DFT results

Compound & Symmetry & Theory & Cell volume per atom [Å3/atom] \\
\hline
orthorhombic Ru3 W1 & #59 & r²SCAN & 14.1 \\